Calculated properties

elementary step SiH2Cl2* → SiH2Cl* + Cl* on NbSi2(10-12) (Si termination) with N(CH3)2 pre-adsorbed at 3.9 per nm², 1.53 nm² cell by rev-vdW-DF2 (remark: the barrier may be far too high, as the path may not begin at the reactant's lowest pose; the layer rearranges into a higher form than its reference, and a lower one may exist; getting through the layer probably has a higher barrier; the saddle is mainly another motion than the bond's breaking; further bonds break past the saddle) -> stretched Cl-Si bond length in the TS geometry (bond breaking) 2.23 Å, modulus of the imaginary harmonic frequency of the transition structure on a rigid slab 444 cm-1, Bader charge on the adsorbate in the transition state (net) -1.14 e, zero-point energy correction to the forward activation energy -0.13 eV
elementary step SiCl4* → SiCl3* + Cl* on CoSi2(111) (Si termination) with PF3 pre-adsorbed at 1.8 per nm², 1.12 nm² cell by rev-vdW-DF2 -> stretched Cl-Si bond length in the TS geometry (bond breaking) 2.32 Å, modulus of the imaginary harmonic frequency of the transition structure on a rigid slab 127 cm-1, Bader charge on the adsorbate in the transition state (net) -0.34 e, zero-point energy correction to the forward activation energy -0.03 eV